First-principles data

Calculations on Cu9O8(O2) (P-1) with r²SCAN+U+rVV10 yield a largest atom-resolved magnetic moment of 0.65 μ_B, a saturation magnetic polarisation Js of 0.00 T and a lowest energy among non-FM spin configurations, referenced to FM of -59 meV per magnetic atom.
With r²SCAN, we obtain for CaHo2MgSe4 (I4/mmm) a mean atomic volume of 23.2 Å3/atom.
Calculations on Cs2CoO2 (I4/mmm) with HSE06 yield a calculated band-gap energy of 2.86 eV.
With r²SCAN, we obtain for a (20-21) slab of hexagonal Ba3Ta6Si4O26 (P-62m, no. 189) (remark: may be polar) a surface energy per unit area of 1.55 J/m2.
Calculations on tetragonal PaZrBi (I4/mmm, no. 139) with PBEsol yield a ρ of 11.45 g/cm3, an energy relative to competing phases of 219 meV per atom and a DOS at EF of 1.63 per eV per atom.
Calculations on monoclinic Ba4Ag2O (P21/m, no. 11) with r²SCAN yield a ρ of 4.66 g/cm3, an energy relative to competing phases of 44 meV per atom, an E_coh of 3.29 eV per atom and a DOS at EF of 0.50 per eV per atom.
With r²SCAN, we obtain for the (01-12) surface of Zn16Al15Ge2As15S16 (R3m) (remark: may be polar) a surface energy per unit area of 0.70 J/m2.
Calculations on monoclinic Li6Be2O5 (C2, no. 5) with GW (G0W0 from r²SCAN) yield a calculated band-gap energy of 8.65 eV.